Simulation summary

Compound, Symmetry, System, measured, Functional, Remark, Enthalpy of formation [eV atom⁻¹]
Ag2CoSn, Pm, -, -, DFT-PBEsol, -, 0.2
ordered Zr₀.₅Ti₀.₅SSe, P3m1, -, -, PBE+D3(BJ)-ATM, -, -1.4
MoO3-II, P21/m, -, MoO3 (Pnma): formation enthalpy -1.95 eV/atom, DFT-PBEsol, doubtful: it includes the strain energy of another functional's geometry, -2.1
Zn₃AlGaO₆, R3m, -, -, DFT-PBE, -, -1.9
PdTa2P3F3, Cm, -, -, PBE+D3(BJ), -, -1.1
InGaNAs, R3m, -, -, DFT-PBEsol, -, 0.2
baddeleyite-type TiO₂, P2₁/c, -, "TiO2 (rutile, P42/mnm): formation enthalpy -945 kJ/mol (298 K)", DFT-PBEsol, -, -3.1
H₁₂CuSiN₂O₆, P1̄, -, -, SevenNet-0+D3(BJ) (machine-learned potential), -, -1.1
ZnSnO₃, Ibam, -, -, DFT-PBE, -, -1.3
Mg₅Zn, P2/m, -, -, PET-OMat-S (machine-learned potential), -, 0.0
KScHf₂O₆, C2/m, -, -, DFT-PBE, -, -3.1
CuAl3, C2/m, -, -, DFT-r2SCAN, -, 0.0
In₂GaP₂Sb, P3m1, -, -, DFT (LDA), doubtful: it includes the strain energy of another functional's geometry, -0.2
Ta₂O₅, Pmm2, -, "Ta2O5 (phase not stated): formation enthalpy -488.8 kcal/mol (298 K, combustion calorimetry)", SevenNet-0 (machine-learned potential), doubtful, -2.8
Gd₂Y₆Rh₅B₁₂, C2/m, -, -, PBE+U, -, -0.5
CrRuB, Pmma, -, -, DFT-PBE, -, -0.2
YSc₂In₃N₆, Cm, -, -, DFT-PBE, doubtful: it includes the strain energy of another functional's geometry, -0.7
LiBaTiNbO₆, F4̄3m, -, -, MACE-MPA-0+D3(BJ) (machine-learned potential), -, -2.9
ordered GaSe₀.₂₅S₀.₇₅, P3m1, -, -, PBE+D3(BJ), -, -0.7
PtMnSTe, R3m, -, -, rev-vdW-DF2, -, -0.2
ordered Hf₀.₅Ti₀.₅SeTe, P2/m, -, -, DFT-r2SCAN, -, -1.1
MgCd₂CuO₄, R3m, -, -, DFT-PBEsol, -, -1.2
SiC, P6̄m2, WC-type before relaxation, SiC (phase not stated): formation enthalpy -65.3 kJ/mol (298 K), rev-vdW-DF2, -, 1.0
ordered InSe₀.₇₅S₀.₂₅, P3m1, -, -, PET-OMat-S+D3(BJ) (machine-learned potential), -, -0.5
ordered Ta₀.₅Nb₀.₅SeTe, P3m1, -, -, PBE+D3(BJ), -, -0.6
YNbO4, P-4m2, -, -, DFT-PBE, doubtful: it includes the strain energy of another functional's geometry, -2.9
In₃P₂As, Pmn2₁, -, -, DFT (LDA), doubtful: it includes the strain energy of another functional's geometry, -0.2
ordered Hf₀.₅Zr₀.₂₅Ti₀.₂₅O₂, P4̄2m, -, -, SevenNet-l3i5 (machine-learned potential), -, -3.3
ordered Sn₀.₅Si₀.₅C, P3m1, "ordered, space group P3m1, 38% unlike pairs", -, PBE+D3, doubtful: it includes the strain energy of another functional's geometry, 0.4
Hf₂MoNbN₄, P6̄m2, -, -, WC, doubtful: it includes the strain energy of another functional's geometry, -1.3
SnTi₃Se₈, P4̄, -, -, DFT-r2SCAN, doubtful: it includes the strain energy of another functional's geometry, -0.9
MgSiAs₂, Pna2₁, -, -, DFT (LDA), -, -0.3